Simulation summary

When the reaction Cl* + H* → HCl(g) (recombinative desorption) at the two atoms of one dimer (Ge-Cl and Ge-H) on otherwise clean Si(001)-2×1, with its top three layers of Ge (2.36 nm² cell) is calculated with transition-state theory on HSE06-D3(BJ)//r2SCAN+rVV10 (remark: r2SCAN+rVV10 missed its lab check on barriers), the log10(k/s⁻¹) at 400 °C is -0.7, the log10(k/s⁻¹) at 600 °C is 2.5, the log10(k/s⁻¹) at 800 °C is 4.6 and the log10(k/s⁻¹) at 1000 °C is 5.9.

We ran r2SCAN-D4//ωB97X-D3(BJ) on gaseous SiH2(OSiH3) (name: dihydrido(siloxo)silicon) (remark: not checked against measurements) and found that its vertical IP is 8.37 eV, its adiabatic ionization potential is 7.26 eV, its vertical electron affinity (VEA) is 0.60 eV, its adiabatic electron affinity (AEA) is 1.35 eV and its anion VDE is 2.11 eV.

We ran PBEsol on HSE06 geometries on the O_i–S_Si pair in elemental silicon (Si) (charge +1, spin 1/2, about C1 symmetry, nucleus: Si with 4 Si at 2.35 to 2.36 Å, 5.75 Å from the atom with the most spin) (remark: the isotropic part lacks core polarization) and found that its isotropic hyperfine interaction with the ²⁹Si nucleus is -26.6 MHz and its b(²⁹Si) (A∥ = a + 2b) is -1.49 MHz.

We ran r2SCAN+rVV10 on an inhibitor layer of octylphosphonic acid (bound by OctPO3H2 → PC8H18O3* + ½ H2) on clean W(110) surface (1.48 nm² of surface per supercell) (remark: this method missed its lab check on layers' densities and losses; its electronic state is in doubt) and found that its coverage-dependent reaction energy per added molecule (4.7 to 5.4 molecules per nm²) is -2.39 eV and its coverage-dependent reaction energy per added molecule (5.4 to 6.1 molecules per nm²) is -0.66 eV.

We ran rev-vdW-DF2//r2SCAN+rVV10 on HexSH adsorbed on amorphous SiO2 with 4.1 F per nm² (coverage 0.69 × 10¹⁴ cm⁻², molecular state) (remark: not checked against measurements; one small patch, and a learned potential made the glass; the surface is metastable, as it has a lower form) and found that its binding energy to the surface (negative if bound) is -0.57 eV.

We ran PBE0-D3(BJ)//ωB97X-D3(BJ) on the gas-phase dissociative electron attachment e⁻ + TaCl3Br → TaCl2Br⁻ + Cl (remark: not checked against measurements) and found that its reaction threshold energy from thermochemistry at 0 K is 2.92 eV.

We ran r2SCAN on r2SCAN+rVV10 geometries on a Ga atom (in C2H6Ga; bonded to 2 C, and to N of the surface) of the adsorbed product of the step N-H* + GaMe3 → N-GaMe2* + CH4 on β-Si3N4(0001) surface with 6.0 NH2 and 6.0 NH groups per nm² (at a coverage of 0.67/nm²) (remark: the product may have lower forms) and found that its atoms-in-molecules (AIM) charge on Ga in the ground state is 1.35 e, its Bader charge of Ga with the core hole (hole charge included) is 1.59 e and its screening electrons gained by the adsorbate with the core hole (Bader count, which overstates charge transfer) is 0.32.

When the reaction Zr(NMe2)4 → Zr(NMe2)3* + NMe2* (Zr(NMe2)4 = tetrakis(dimethylamido)zirconium) at a full inhibitor layer of acetic acid (bound by AcOH + OH* → C2H3O2* + H2O; 4.5 per nm²), less one molecule per cell, on hydroxylated (-111) surface of monoclinic ZrO2, with 4.5 bridging OH groups per nm² (1.33 nm² of surface per supercell) is calculated with HSE06-D3(BJ)//r2SCAN+rVV10 (remark: not checked against measurements; in the adsorbed product the ligand only bridges to the surface), the reaction energy before product desorption, relative to the separated reactants is -0.27 eV.

We ran r2SCAN-D4//PBE0-D3(BJ) on the gas-phase reaction BiH2(tBu) → BiH + isobutane (remark: not checked against measurements; spin-orbit coupling is treated only roughly) and found that its ΔrH(298 K) is -25.1 kJ mol⁻¹.

When an O atom (neighbours Ga at 2.04 Å (which has 5 O), Zn at 2.10 Å (5 O), In at 2.25 Å (5 O), In at 2.29 Å (5 O); 3.76 Å from the defect) at an O vacancy holding one H (charge -1; as H on metal; the missing O was bonded to 2 In and 2 Zn; nearest metals Zn at 1.9 Å, In at 2.0 Å, In at 2.5 Å, Zn at 2.8 Å and In at 3.5 Å) in a-InGaZnO4 model prepared by cooling at 270 K/ps is calculated with HSE06 ΔSCF on r2SCAN geometries (remark: not checked against measurements; a learned potential made the glass; metals trap two of the electrons, and in HSE06 such forms are almost never as stable as charge +1; includes a lasting rearrangement of the glass; without the cell's charged background, about 0.2 eV higher per unit of positive charge), the O 1s core-level binding energy shift relative to the O average in the defect-free film is -0.68 eV.

We ran rev-vdW-DF2 on AlClI adsorbed on Al-terminated γ-TiAl(110) and found that its adsorbate net charge from Bader charge analysis is -0.78 e, its work function shift on adsorption at 1 adsorbate per 1.37 nm² is 0.28 eV and its wavenumber of the stiffest harmonic adsorbate mode is 374 1/cm.

When the gas-phase dissociative electron attachment e⁻ + As(NMe2)2 → As(NMe2) + NMe2⁻ is calculated with r2SCAN-D4//ωB97X-D3(BJ) (remark: not checked against measurements; a ground state's spin is unsure), the reaction threshold energy from thermochemistry at 0 K is 1.76 eV.